Relaxed structures from a DFT study of interstitial Pd at the 30° Shockley partial in Ge (Fd-3m)

They can include metastable forms and reference structures, such as a clean host or a free molecule. Learned potentials proposed many of the starting structures, and made any amorphous part.

The defect in the dipole's cell (Ge576Pd), relaxed in r2SCAN:
577
Lattice="21.4749 -19.7064 0.976 20.3655 19.7064 -0.8394 0 0 16.0607" pbc="T T T"
Ge 12.514 9.422 -0.337
Ge 28.772 10.254 -0.28
Ge 17.226 6.145 -0.163
Ge 26.495 6.962 -0.186
Ge 26.473 9.412 -0.197
Ge 14.855 10.234 -0.217
Ge 14.881 12.703 -0.195
Ge 17.281 3.687 -0.093
Ge 24.246 3.686 -0.076
Ge 24.19 6.14 -0.134
Ge 19.548 6.959 -0.133
Ge 19.526 9.418 -0.15
Ge 21.846 10.234 -0.145
Ge 21.852 12.693 -0.117
Ge 17.219 13.519 -0.128
Ge 24.168 13.513 -0.144
Ge 17.277 15.982 -0.052
Ge 24.204 15.971 -0.078
Ge 21.944 2.86 -0.05
Ge 19.618 16.81 -0.026
Ge 19.747 -0.416 0.089
Ge 15.2 0.405 0.073
Ge 22.045 0.405 0.068
Ge 12.935 -0.429 0.153
Ge 12.97 -2.899 0.285
Ge 26.89 -2.866 0.271
Ge 29.325 -6.954 0.428
Ge 10.748 -6.3 0.458
Ge 31.659 -6.099 0.532
Ge 10.741 -3.894 0.458
Ge 31.662 -3.605 0.473
Ge 8.411 -7.022 0.583
Ge 6.141 -2.895 0.7
Ge 34.035 -2.859 0.866
Ge 6.201 -0.409 0.875
Ge 3.944 0.428 0.972
Ge 41.289 -0.424 1.103
Ge 39.004 0.423 1.162
Ge 4.233 2.886 1.2
Ge 34.204 -0.417 1.309
Ge 6.603 3.687 1.28
Ge 6.648 6.154 1.367
Ge 34.574 3.784 1.479
Ge 34.589 6.22 1.537
Ge 8.997 6.939 1.58
Ge 11.347 10.266 1.642
Ge 32.281 2.979 1.711
Ge 13.713 6.136 1.747
Ge 29.961 7.011 1.675
Ge 29.945 9.451 1.696
Ge 9.599 -0.653 1.792
Ge 11.436 2.81 1.753
Ge 13.756 3.671 1.832
Ge 27.669 6.156 1.809
Ge 16.042 6.958 1.828
Ge 16.03 9.422 1.806
Ge 25.315 10.227 1.82
Ge 25.314 12.677 1.844
Ge 18.46 2.862 1.94
Ge 25.419 2.866 1.933
Ge 20.772 3.681 1.945
Ge 27.712 3.702 1.87
Ge 20.715 6.137 1.885
Ge 23.028 6.955 1.874
Ge 23.003 9.41 1.859
Ge 18.359 10.238 1.854
Ge 18.374 12.7 1.883
Ge 20.701 13.518 1.901
Ge 25.553 0.41 2.028
Ge 20.751 15.978 1.973
Ge 23.074 16.807 1.954
Ge 16.287 -0.419 2.135
Ge 23.253 -0.417 2.066
Ge 30.044 -0.404 2.052
Ge 11.749 0.383 2.133
Ge 18.587 0.408 2.094
Ge 18.771 -16.811 2.187
Ge 21.092 -15.984 2.169
Ge 21.14 -13.525 2.244
Ge 21.069 -3.688 2.21
Ge 16.422 -2.874 2.225
Ge 23.382 -2.872 2.216
Ge 16.531 -12.679 2.302
Ge 23.466 -12.708 2.262
Ge 16.528 -10.23 2.33
Ge 23.481 -10.247 2.295
Ge 18.84 -9.415 2.29
Ge 25.809 -9.435 2.344
Ge 18.814 -6.961 2.278
Ge 25.796 -6.972 2.324
Ge 14.173 -6.163 2.345
Ge 21.127 -6.144 2.268
Ge 14.129 -3.709 2.291
Ge 28.079 -3.688 2.324
Ge 28.123 -6.152 2.407
Ge 9.581 -3.009 2.432
Ge 30.396 -2.828 2.404
Ge 32.193 0.612 2.369
Ge 30.493 -10.281 2.511
Ge 11.897 -9.457 2.454
Ge 11.882 -7.019 2.478
Ge 32.841 -6.954 2.574
Ge 7.255 -6.217 2.611
Ge 7.277 -3.778 2.653
Ge 35.191 -6.169 2.778
Ge 7.577 0.375 2.799
Ge 35.238 -3.703 2.861
Ge 37.603 -2.892 2.939
Ge 2.829 -0.426 2.973
Ge 0.544 0.418 3.031
Ge 37.865 -0.428 3.152
Ge 35.604 0.426 3.223
Ge 7.802 2.823 3.269
Ge 35.699 2.905 3.436
Ge 10.177 6.08 3.624
Ge 33.429 7.017 3.564
Ge 10.173 3.583 3.685
Ge 31.105 3.88 3.692
Ge 31.095 6.288 3.695
Ge 12.512 6.937 3.726
Ge 12.516 9.422 3.68
Ge 28.79 10.237 3.735
Ge 26.507 6.968 3.826
Ge 26.479 9.419 3.817
Ge 14.853 10.239 3.8
Ge 14.873 12.711 3.826
Ge 14.951 2.854 3.885
Ge 28.873 2.888 3.874
Ge 17.274 3.679 3.925
Ge 24.255 3.684 3.938
Ge 17.22 6.138 3.854
Ge 24.201 6.139 3.879
Ge 19.542 6.956 3.883
Ge 19.526 9.416 3.864
Ge 21.846 10.235 3.869
Ge 21.86 12.694 3.895
Ge 17.212 13.521 3.894
Ge 24.179 13.514 3.869
Ge 24.225 15.973 3.931
Ge 28.886 0.417 4.035
Ge 21.952 2.862 3.964
Ge 17.265 15.983 3.973
Ge 19.603 16.809 3.995
Ge 19.795 -0.413 4.091
Ge 26.626 -0.417 4.098
Ge 15.075 0.402 4.122
Ge 22.093 0.408 4.071
Ge 22.223 -16.817 4.168
Ge 17.64 -15.974 4.219
Ge 24.562 -15.987 4.193
Ge 17.595 -3.693 4.233
Ge 24.558 -3.697 4.249
Ge 19.897 -2.868 4.206
Ge 12.767 -0.455 4.231
Ge 17.673 -13.517 4.289
Ge 24.621 -13.526 4.273
Ge 19.989 -12.699 4.262
Ge 26.96 -12.715 4.34
Ge 19.995 -10.241 4.294
Ge 15.368 -9.418 4.348
Ge 22.314 -9.425 4.299
Ge 15.346 -6.969 4.34
Ge 22.292 -6.967 4.286
Ge 24.613 -6.155 4.316
Ge 17.652 -6.147 4.287
Ge 12.971 -2.902 4.308
Ge 26.872 -2.866 4.291
Ge 13.068 -10.259 4.43
Ge 26.986 -10.246 4.366
Ge 29.333 -6.95 4.441
Ge 29.325 -9.434 4.489
Ge 10.7 -6.172 4.483
Ge 31.671 -6.096 4.54
Ge 10.683 -3.709 4.49
Ge 31.681 -3.601 4.477
Ge 8.407 -7.021 4.6
Ge 6.185 -2.926 4.706
Ge 6.401 -0.459 4.821
Ge 34.073 -2.857 4.864
Ge 4.1 0.407 4.935
Ge 32.302 0.635 4.962
Ge 34.448 -0.422 5.22
Ge 41.216 -0.424 5.158
Ge 38.925 0.417 5.228
Ge 4.258 2.876 5.203
Ge 6.618 3.679 5.275
Ge 6.659 6.149 5.372
Ge 34.586 3.783 5.471
Ge 34.592 6.219 5.545
Ge 32.294 2.991 5.607
Ge 9.004 6.938 5.59
Ge 29.955 7.017 5.741
Ge 29.944 9.454 5.74
Ge 11.346 10.27 5.657
Ge 11.405 2.792 5.783
Ge 13.703 6.123 5.767
Ge 27.663 6.158 5.832
Ge 16.035 6.949 5.844
Ge 16.029 9.414 5.818
Ge 25.314 10.224 5.836
Ge 13.738 3.652 5.853
Ge 27.707 3.704 5.876
Ge 20.717 6.138 5.897
Ge 23.03 6.954 5.885
Ge 23.003 9.409 5.873
Ge 18.359 10.232 5.867
Ge 18.38 12.694 5.894
Ge 25.308 12.673 5.865
Ge 20.706 13.516 5.911
Ge 30.259 -0.37 5.956
Ge 18.466 2.863 5.952
Ge 25.414 2.867 5.957
Ge 20.776 3.682 5.959
Ge 20.761 15.976 5.98
Ge 23.086 16.808 5.959
Ge 16.326 -0.42 6.101
Ge 23.218 -0.419 6.118
Ge 18.616 0.409 6.077
Ge 25.506 0.412 6.098
Ge 18.754 -16.816 6.211
Ge 21.08 -15.984 6.19
Ge 21.065 -3.69 6.229
Ge 16.427 -2.876 6.232
Ge 23.375 -2.873 6.235
Ge 21.134 -13.524 6.263
Ge 16.533 -12.68 6.311
Ge 23.461 -12.702 6.28
Ge 16.528 -10.231 6.345
Ge 23.481 -10.241 6.311
Ge 18.838 -9.416 6.307
Ge 18.811 -6.962 6.299
Ge 25.805 -6.961 6.339
Ge 21.123 -6.146 6.287
Ge 14.135 -3.712 6.312
Ge 28.1 -3.665 6.334
Ge 11.574 0.357 6.256
Ge 11.897 -9.46 6.442
Ge 25.813 -9.427 6.361
Ge 11.886 -7.024 6.442
Ge 14.179 -6.166 6.353
Ge 28.137 -6.136 6.417
Ge 30.434 -2.808 6.406
Ge 30.495 -10.282 6.525
Ge 32.837 -6.949 6.592
Ge 7.248 -6.225 6.633
Ge 9.548 -2.999 6.581
Ge 7.254 -3.788 6.703
Ge 35.182 -6.159 6.802
Ge 35.223 -3.687 6.893
Ge 2.897 -0.424 6.926
Ge 7.39 0.413 6.924
Ge 37.584 -2.885 6.967
Ge 0.611 0.418 6.994
Ge 37.742 -0.415 7.229
Ge 9.528 -0.647 7.256
Ge 35.44 0.455 7.323
Ge 7.766 2.846 7.303
Ge 35.658 2.92 7.463
Ge 10.168 6.084 7.643
Ge 33.434 7.016 7.578
Ge 10.155 3.59 7.707
Ge 31.155 3.703 7.7
Ge 31.141 6.166 7.701
Ge 12.506 6.938 7.742
Ge 12.515 9.422 7.693
Ge 26.496 6.962 7.845
Ge 26.473 9.412 7.834
Ge 14.855 10.233 7.811
Ge 28.774 10.251 7.753
Ge 14.882 12.702 7.832
Ge 14.966 2.854 7.897
Ge 28.868 2.893 7.883
Ge 17.281 3.686 7.938
Ge 17.226 6.144 7.868
Ge 24.19 6.14 7.898
Ge 19.548 6.959 7.897
Ge 19.527 9.418 7.88
Ge 21.847 10.235 7.885
Ge 21.852 12.693 7.914
Ge 17.221 13.517 7.901
Ge 24.168 13.514 7.886
Ge 29.068 0.447 7.978
Ge 21.945 2.86 7.982
Ge 24.249 3.686 7.957
Ge 17.281 15.978 7.978
Ge 24.204 15.971 7.952
Ge 19.621 16.809 8.003
Ge 19.746 -0.416 8.122
Ge 26.761 -0.412 8.074
Ge 15.199 0.405 8.104
Ge 22.044 0.405 8.103
Ge 22.238 -16.817 8.173
Ge 17.617 -15.98 8.24
Ge 24.575 -15.989 8.195
Ge 19.889 -2.87 8.224
Ge 12.934 -0.429 8.183
Ge 17.663 -13.521 8.307
Ge 24.628 -13.528 8.28
Ge 19.982 -12.701 8.279
Ge 26.968 -12.723 8.349
Ge 19.995 -10.242 8.31
Ge 22.315 -9.424 8.315
Ge 22.299 -6.965 8.3
Ge 17.64 -6.147 8.305
Ge 24.621 -6.149 8.329
Ge 17.586 -3.691 8.25
Ge 24.567 -3.689 8.262
Ge 12.969 -2.9 8.316
Ge 26.889 -2.865 8.303
Ge 26.988 -10.251 8.379
Ge 13.051 -10.243 8.446
Ge 15.362 -9.426 8.364
Ge 15.334 -6.975 8.359
Ge 29.325 -9.434 8.503
Ge 29.328 -6.949 8.457
Ge 10.747 -6.3 8.489
Ge 10.74 -3.894 8.488
Ge 31.667 -3.596 8.5
Ge 8.411 -7.023 8.616
Ge 31.663 -6.092 8.559
Ge 6.14 -2.895 8.73
Ge 34.04 -2.836 8.899
Ge 6.199 -0.409 8.905
Ge 3.942 0.428 9.002
Ge 41.301 -0.425 9.129
Ge 39.021 0.419 9.186
Ge 4.234 2.886 9.229
Ge 34.253 -0.383 9.337
Ge 6.603 3.687 9.31
Ge 6.649 6.154 9.398
Ge 34.566 3.773 9.518
Ge 34.586 6.212 9.565
Ge 8.998 6.939 9.61
Ge 29.963 7.005 9.71
Ge 29.947 9.447 9.729
Ge 11.347 10.268 9.671
Ge 9.598 -0.652 9.822
Ge 11.435 2.81 9.783
Ge 32.264 3 9.759
Ge 13.713 6.136 9.777
Ge 27.67 6.155 9.841
Ge 16.03 9.422 9.835
Ge 13.755 3.671 9.863
Ge 27.717 3.701 9.903
Ge 20.714 6.138 9.915
Ge 16.042 6.958 9.858
Ge 23.027 6.956 9.905
Ge 23.003 9.41 9.89
Ge 18.359 10.238 9.884
Ge 25.315 10.228 9.85
Ge 18.374 12.7 9.914
Ge 25.313 12.678 9.874
Ge 20.701 13.518 9.931
Ge 18.459 2.863 9.97
Ge 25.423 2.866 9.965
Ge 20.772 3.682 9.976
Ge 20.751 15.978 10.005
Ge 23.074 16.807 9.985
Ge 23.257 -0.417 10.1
Ge 30.091 -0.394 10.078
Ge 18.585 0.409 10.125
Ge 25.559 0.41 10.064
Ge 18.77 -16.814 10.215
Ge 21.092 -15.984 10.196
Ge 21.069 -3.689 10.241
Ge 23.382 -2.871 10.248
Ge 16.286 -0.419 10.165
Ge 11.747 0.383 10.163
Ge 21.141 -13.525 10.273
Ge 16.528 -12.684 10.332
Ge 23.467 -12.707 10.291
Ge 23.482 -10.245 10.325
Ge 18.838 -9.417 10.321
Ge 18.814 -6.963 10.309
Ge 21.127 -6.145 10.299
Ge 14.128 -3.709 10.321
Ge 16.421 -2.874 10.255
Ge 16.527 -10.234 10.36
Ge 25.811 -9.432 10.374
Ge 25.799 -6.968 10.354
Ge 14.173 -6.163 10.375
Ge 28.128 -6.147 10.437
Ge 28.085 -3.681 10.355
Ge 30.406 -2.823 10.435
Ge 32.246 0.642 10.378
Ge 30.494 -10.28 10.541
Ge 11.897 -9.456 10.484
Ge 11.881 -7.018 10.508
Ge 9.581 -3.009 10.462
Ge 32.843 -6.952 10.602
Ge 7.255 -6.216 10.641
Ge 7.276 -3.778 10.684
Ge 35.195 -6.171 10.803
Ge 7.575 0.375 10.829
Ge 35.243 -3.707 10.883
Ge 37.609 -2.894 10.968
Ge 2.828 -0.426 11.005
Ge 0.543 0.417 11.063
Ge 37.906 -0.435 11.183
Ge 35.653 0.406 11.237
Ge 7.801 2.823 11.3
Ge 35.709 2.889 11.463
Ge 33.432 7.019 11.592
Ge 10.173 3.583 11.716
Ge 31.113 3.869 11.749
Ge 10.177 6.08 11.654
Ge 31.1 6.281 11.731
Ge 12.515 9.422 11.71
Ge 12.512 6.938 11.756
Ge 26.479 9.419 11.847
Ge 14.853 10.238 11.83
Ge 28.789 10.238 11.765
Ge 14.95 2.854 11.915
Ge 28.877 2.888 11.911
Ge 17.219 6.139 11.884
Ge 24.201 6.14 11.91
Ge 19.542 6.957 11.913
Ge 26.507 6.968 11.856
Ge 19.525 9.416 11.895
Ge 21.846 10.235 11.9
Ge 14.874 12.71 11.855
Ge 21.859 12.695 11.927
Ge 17.212 13.52 11.925
Ge 24.178 13.514 11.899
Ge 21.951 2.862 11.994
Ge 17.273 3.679 11.955
Ge 24.254 3.684 11.968
Ge 17.264 15.983 12.006
Ge 24.224 15.974 11.962
Ge 19.603 16.81 12.027
Ge 19.794 -0.413 12.121
Ge 26.655 -0.413 12.126
Ge 22.092 0.408 12.1
Ge 28.926 0.421 12.072
Ge 22.223 -16.817 12.195
Ge 17.644 -15.976 12.247
Ge 24.562 -15.987 12.221
Ge 19.897 -2.868 12.236
Ge 15.073 0.402 12.153
Ge 17.675 -13.519 12.318
Ge 24.621 -13.526 12.302
Ge 19.99 -12.699 12.291
Ge 19.996 -10.24 12.324
Ge 22.315 -9.424 12.329
Ge 22.294 -6.966 12.316
Ge 24.616 -6.153 12.346
Ge 17.652 -6.147 12.317
Ge 17.594 -3.693 12.263
Ge 24.563 -3.695 12.279
Ge 12.971 -2.902 12.338
Ge 26.878 -2.863 12.323
Ge 12.766 -0.454 12.262
Ge 26.961 -12.715 12.37
Ge 26.987 -10.245 12.396
Ge 15.369 -9.418 12.378
Ge 15.346 -6.969 12.37
Ge 13.069 -10.258 12.459
Ge 29.326 -9.433 12.519
Ge 29.335 -6.95 12.471
Ge 10.699 -6.171 12.513
Ge 10.682 -3.708 12.52
Ge 31.686 -3.602 12.507
Ge 8.406 -7.021 12.631
Ge 31.673 -6.097 12.57
Ge 6.184 -2.925 12.737
Ge 34.083 -2.876 12.888
Ge 6.399 -0.458 12.852
Ge 4.097 0.408 12.967
Ge 32.357 0.612 12.996
Ge 34.507 -0.451 13.217
Ge 41.218 -0.424 13.196
Ge 4.255 2.877 13.233
Ge 38.93 0.419 13.271
Ge 6.617 3.678 13.305
Ge 6.658 6.148 13.402
Ge 34.613 3.796 13.496
Ge 34.6 6.228 13.571
Ge 9.003 6.937 13.62
Ge 32.336 2.977 13.666
Ge 11.345 10.269 13.687
Ge 11.404 2.793 13.813
Ge 13.702 6.124 13.797
Ge 29.955 7.019 13.77
Ge 16.028 9.416 13.849
Ge 29.944 9.456 13.768
Ge 13.738 3.653 13.883
Ge 27.704 3.706 13.908
Ge 20.717 6.138 13.927
Ge 27.663 6.16 13.862
Ge 16.034 6.95 13.875
Ge 23.029 6.955 13.915
Ge 23.002 9.409 13.903
Ge 18.358 10.232 13.899
Ge 25.313 10.224 13.866
Ge 18.379 12.695 13.926
Ge 25.308 12.674 13.896
Ge 20.705 13.517 13.942
Ge 30.306 -0.368 14.012
Ge 18.464 2.864 13.982
Ge 25.413 2.867 13.986
Ge 20.775 3.682 13.988
Ge 20.759 15.977 14.012
Ge 23.085 16.808 13.991
Ge 16.325 -0.42 14.13
Ge 23.223 -0.418 14.143
Ge 18.615 0.41 14.106
Ge 25.512 0.411 14.12
Ge 18.761 -16.813 14.24
Ge 21.085 -15.983 14.218
Ge 21.136 -13.523 14.293
Ge 16.54 -12.674 14.341
Ge 23.462 -12.701 14.31
Ge 23.483 -10.239 14.341
Ge 18.842 -9.413 14.337
Ge 18.813 -6.96 14.328
Ge 21.125 -6.145 14.317
Ge 14.135 -3.712 14.342
Ge 21.066 -3.69 14.258
Ge 16.427 -2.875 14.262
Ge 23.376 -2.872 14.264
Ge 11.574 0.357 14.286
Ge 16.531 -10.227 14.374
Ge 25.814 -9.426 14.391
Ge 25.807 -6.96 14.369
Ge 14.179 -6.165 14.383
Ge 28.14 -6.135 14.447
Ge 28.107 -3.663 14.365
Ge 30.445 -2.81 14.442
Ge 11.897 -9.46 14.471
Ge 11.887 -7.024 14.471
Ge 30.494 -10.283 14.556
Ge 32.835 -6.951 14.624
Ge 9.548 -2.998 14.611
Ge 7.247 -6.223 14.663
Ge 7.254 -3.786 14.733
Ge 35.182 -6.166 14.833
Ge 35.225 -3.698 14.921
Ge 37.58 -2.879 14.998
Ge 2.896 -0.424 14.96
Ge 0.609 0.418 15.031
Ge 7.391 0.413 14.954
Ge 9.528 -0.646 15.286
Ge 37.721 -0.407 15.268
Ge 35.4 0.48 15.33
Ge 7.765 2.846 15.334
Ge 35.683 2.936 15.487
Ge 33.438 7.018 15.607
Ge 10.154 3.59 15.737
Ge 31.155 3.698 15.734
Ge 10.167 6.084 15.674
Ge 31.144 6.171 15.729
Pd 32.81 1.016 15.788
Ge 12.506 6.938 15.773
Ge 14.966 2.854 15.927
Ge 28.865 2.892 15.912
Ge 29.067 0.446 16.008
Ge 26.759 -0.413 16.097
Ge 22.236 -16.816 16.205
Ge 24.574 -15.99 16.226
Ge 17.637 -15.965 16.269
Ge 17.672 -13.51 16.338
Ge 24.627 -13.528 16.311
Ge 19.988 -12.694 16.31
Ge 19.999 -10.237 16.34
Ge 22.318 -9.421 16.346
Ge 22.3 -6.962 16.33
Ge 17.641 -6.146 16.335
Ge 17.586 -3.691 16.28
Ge 24.568 -3.688 16.291
Ge 19.89 -2.87 16.253
Ge 26.967 -12.724 16.38
Ge 26.987 -10.253 16.409
Ge 15.364 -9.424 16.394
Ge 15.335 -6.974 16.388
Ge 24.622 -6.148 16.359
Ge 13.053 -10.241 16.475
Ge 29.323 -9.437 16.534
